DFT results

unsupported (111) nanosheet comprising 2 cationic layers of orthorhombic Pca21-HfO₂, polar axis c, with 4 × (O replaced by 2 F) on each face per 45 Å² cell by r2SCAN+rVV10 (remark: not checked against measurements; it may have no barrier to the lower form; only metastable) → vacuum level of the positively polarized surface relative to the negatively polarized surface -0.41 eV, Δ(E_vac − E_VBM) relative to the bare film (bulk VBM, mean of the two faces) 2.70 eV